Calculated properties

Within r2SCAN, (Zn, Si) co-doped layered hexagonal GaN with 16.7% Zn and 16.7% Si on the cation sites, layers held flat (pinned to the wurtzite polymorph's (0001) surface mesh, biaxial in-plane strain of -2%, cation disorder from a single Ga₃₂Zn₈Si₈N₄₈ SQS) (remark: not checked against measurements) is found to have a unit-cell edge length a of 3.092 Å and a c of 5.469 Å.
Within r2SCAN+rVV10, (Mg, Hf) co-doped layered hexagonal GaN with 16.7% Mg and 16.7% Hf on the cation sites, layers held flat (pinned to the wurtzite polymorph's (0001) surface mesh, biaxial in-plane strain of +2%, cation disorder from a single Ga₃₂Mg₈Hf₈N₄₈ SQS) (remark: not checked against measurements) is found to have a unit-cell edge length a of 3.344 Å and a c of 4.727 Å.
Within PBEsol, In-La codoped zincblende AlN with 12.5% and 12.5% of the cations replaced, respectively (cell and ions relaxed to zero stress, single Al₃₆In₆La₆N₄₈ SQS cell) (remark: not checked against measurements) is found to have a unit-cell edge length a of 4.589 Å.
Ba/Ta co-substituted Pca2₁ ZrO₂ (Ba on 6.25% of cation sites, Ta on 12.5% of cation sites) (cell and ions relaxed to zero stress, single Zr₂₆Ta₄Ba₂O₆₄ SQS cell) was studied in r2SCAN+rVV10 (remark: not checked against measurements), where its unit-cell edge length a equals 5.304 Å, its b-axis lattice parameter equals 5.098 Å and its c equals 5.102 Å.
Within PBEsol, perovskite CaTiO3 with 4 Ba for Ca and 4 Zr for Ti in 8 formula units (one quasi-random cell, stress-free, space group P1, pseudocubic axes a ≤ b ≤ c) (remark: not checked against measurements) is found to have a unit-cell edge length a of 3.968 Å, a unit cell parameter b of 4.003 Å, a lattice constant c of 4.077 Å and a V_f.u. of 64.76 Å³.
ZnO in the NaCl (B1) structure containing 8.33% sodium and 8.33% gallium on the metal sites (cell and ions relaxed to zero stress, single Zn₄₀Na₄Ga₄O₄₈ SQS cell) was studied in LDA (remark: not checked against measurements), where its unit-cell edge length a equals 4.225 Å.
Within PBEsol, (Mg, Zr) co-doped layered hexagonal GaN with 16.7% Mg and 16.7% Zr on the cation sites, layers held flat (pinned to the wurtzite polymorph's (0001) surface mesh, biaxial in-plane strain of -2%, cation disorder from a single Ga₃₂Mg₈Zr₈N₄₈ SQS) (remark: not checked against measurements) is found to have a unit-cell edge length a of 3.224 Å and a c of 5.120 Å.
the 180° DW on (010) in o-Hf₀.₈₈₉Y₀.₀₅₆Nb₀.₀₅₆O₂ (Pca21) (tetragonal distortion pattern preserved across the wall, polar layers aligned, single random configuration of 216 sites) was studied in r2SCAN+rVV10, where its unit-cell edge a of a single domain equals 5.240 Å, its lattice constant b (of a single domain) equals 5.030 Å and its c (single domain) equals 5.054 Å.
ZnO in the NaCl (B1) structure containing 4.17% lithium and 4.17% boron on the metal sites (cell and ions relaxed to zero stress, single Zn₄₄Li₂B₂O₄₈ SQS cell) was studied in r2SCAN+rVV10 (remark: not checked against measurements), where its unit-cell edge length a equals 4.253 Å.
layered hexagonal (held flat) GaN with Ca on 16.7% of the cation sites and Ti on 16.7% of the cation sites (clamped to the wurtzite phase's (0001) plane at 0% biaxial strain, one quasi-random Ga32Ca8Ti8N48 cell) was studied in r2SCAN+rVV10 (remark: not checked against measurements), where its unit-cell edge length a equals 3.300 Å and its c equals 4.892 Å.
Within PBEsol, layered hexagonal (held flat) GaN with Lu on 33.3% of the cation sites (clamped to the wurtzite phase's (0001) plane at +1% biaxial strain, one quasi-random Ga32Lu16N48 cell) (remark: not checked against measurements) is found to have a unit-cell edge length a of 3.393 Å and a c of 4.905 Å.
layered hexagonal (held flat) AlN with Mg on 25% of the cation sites and Zr on 25% of the cation sites, with the dopants filling adjacent basal planes in turn (supercell of Al₂₄Mg₁₂Zr₁₂N₄₈, σ_ij = 0 for all components) was studied in r2SCAN+rVV10 (remark: not checked against measurements), where its unit-cell edge length a equals 3.547 Å and its c equals 4.267 Å.